Ba2CaSn3O9 [P-3m1, no. 164], at the lattice parameters of Ba2CaTi3O9
functional: DFT-HSE06
calculated bandgap energy: 4.42 eV

VSe2, sheet, -1% biaxial strain in its plane
functional: rSCAN
magnetic moment per atom: 0.33 Bohr magnetons per atom

zinc-blende AlP [F-43m], -3% biaxial strain in the (110) plane
functional: PET-OMat-S (machine-learned potential)
wavenumber of the lowest-lying optical phonon at the Brillouin zone centre (negative if imaginary): 441.7 cm^-1

cubic diamond (C)
functional: DFT-PBE
Hill-averaged Poisson ratio: 0.074
HV (empirical estimate): 78.32 GPa
polycrystalline longitudinal elastic wave velocity vl: 17.95 km s⁻¹
S-wave velocity of the polycrystalline material: 12.18 km s⁻¹
Debye temperature (elastic): 2213 K
experiment: Poisson's ratio 0.069 (diamond), Knoop hardness 8000 kgf/mm² (diamond, natural), longitudinal speed of sound 18200 m/s, or 18.2 km/s (diamond, natural diamond), transverse speed of sound 12.31 km/s (cubic, 298 K, quasi-isotropic), Debye temperature 1850 K (diamond)

ordered Mg0.5Zn0.5O [R-3m, no. 166], -3% strain along the [0001] axis, no transverse cell relaxation
functional: CHGNet 0.3.0 (machine-learned potential)
elastic strain energy: 7.538 meV/atom
applied uniaxial stress (σ > 0 for tension): -8.412 GPa

ScIn2AlN4 [P3m1]
functional: PET-MAD-S 1.6 (machine-learned potential)
bulk modulus: 152 GPa

Heusler Ni2MnSn [Fm-3m, no. 225], (111) plane strained biaxially by -2.25%
functional: PW91
DOS within ~0.2 eV of EF: 0.648 states/eV per atom
average vF: 4.402 10⁵ m/s
spin polarization near the Fermi level: -29.56 %
maximum site-projected spin moment: 3.327 Bohr magnetons

Au2Bi [P6_3/mmc, no. 194], at 1 gigapascals
functional: DFT-r2SCAN
DOS within ~0.2 eV of EF: 0.346 states/eV per atom

PtAgCuAl [Pmmm, no. 47], (001) plane strained biaxially by +2%
functional: DFT-PBEsol
length of lattice vector a: 3.650 Å
unit-cell parameter b: 3.948 Å
cell length c: 3.994 Å
D_calc: 11.35 g cm⁻³
average nearest-neighbor distance ⟨dNN⟩: 2.688 Å
smallest first-neighbour distance of silver: 2.688 Å

Sr2ZnBi2 [Ibam, no. 72], +1.2% uniaxial strain parallel to [001]
functional: PBE+D3
atomic volume: 34.2 Å³ per atom

InGaAl2O6 [R3], +1% biaxial strain in the (0001) plane
functional: PBE+D3(BJ)
calculated bandgap energy: 2.77 eV

Cs2TaNbO6 [Pmm2, no. 25]
functional: rSCAN
calculated bandgap energy: 2.21 eV

Cu2AlGaO4 [P-3m1]
functional: r²SCAN0
calculated direct gap Eg,dir: 4.967 eV

PbCdSe2 [Pmn2_1, no. 31]
functional: DFT-r2SCAN
calculated direct gap Eg,dir: 1.241 eV

ordered Zr0.25Ti0.75Si [P2_1/m, no. 11]
functional: DFT-r2SCAN
remark: doubtful: the average over energy may be far from the value at the Fermi level itself, and can even change the other way
DOS within ~0.4 eV of EF: 0.361 states/eV per atom

Rb2SiF6 [Fm-3m, no. 225], -0.5% uniaxial strain parallel to [111]
functional: PET-MAD-S 1.6 (machine-learned potential)
elastic strain energy: 0.041 meV/atom
applied uniaxial stress (σ > 0 for tension): -0.158 GPa